- bare amorphous InGaZnO4, C atom (bonded to 2 H, O and C) of intact adsorbed EtOH, coverage 0.86 per nm²: PBEsol ΔSCF on r2SCAN+rVV10 geometries (remark: not checked against measurements; one small patch, and a learned potential made the glass) core-level C 1s binding-energy shift (relative to C bonded to 2 H, O and C in gaseous EtOH) 0.22 eV